Simulation summary

Compound, Symmetry, System, Method, Remark, Isotropic hyperfine parameter a for ¹⁷O [MHz], Anisotropic ¹⁷O hyperfine coupling constant b (A∥ = a + 2b) [MHz], ¹⁷O quadrupole coupling constant [MHz], ∫(ρ↑ − ρ↓) dV over the atom's Voronoi cell [electrons]
hafnium zirconate, Pc, "point defect Co_Hf, polar orthorhombic phase, Hf and Zr in alternate (001) planes, charge 0, spin 5/2, about C1 symmetry, nucleus: O with 1 Co at 2.09 Å, 1 Hf at 2.10 Å and 2 Zr at 2.12 to 2.23 Å, 2.09 Å from the atom with the most spin", DD-PBE0 on HSE06 geometries, "a lower, rearranged state exists", -9.78, -4.11, -1.05, 0.105